Computed values

- unsupported 8-cation-layer HfO2 (112) slab cleaved from the tetragonal P42/nmc phase, orientation given for a 3.6 × 3.6 × 5.2 Å bulk cell, each surface carrying 2 adsorbed H2O per 36 Å²: r2SCAN+rVV10 (remark: not checked against measurements; it may have no barrier to the lower form; only metastable) surface stress along the cell's 5.04 Å edge (positive if tensile) -1.88 N/m, surface stress perpendicular to the cell's 5.04 Å edge (positive if tensile) 6.74 N/m, magnitude of the shear surface stress along the cell's 5.04 Å edge 0.52 N/m